crystal, case, functional, remark, result
"m-ZrO2 (010) slab in vacuum (P21/c, 6 cation layers)", 1 × 3 O removed and 1 × 2 N added per 27 Å² of each surface, one-shot HSE06 on r²SCAN+rVV10 orbitals and geometries, this method missed its lab check; the k-mesh can miss a band edge, ionisation energy from the bulk band edge (mean of both faces) 8.81 eV
a free-standing (011) film of 5 cation layers cut from antipolar orthorhombic (Pbca) HfO2, "indexed on a 10.0 × 5.2 × 5.0 Å cell, bare", one-shot HSE06 on r²SCAN+rVV10 orbitals and geometries, not checked against measurements; it may have no barrier to the lower form; only metastable; the k-mesh can miss a band edge, ionisation potential averaged over the two faces 7.31 eV; electron affinity χ (two-surface average) 1.66 eV; calculated electronic band gap (counting any surface states) 5.65 eV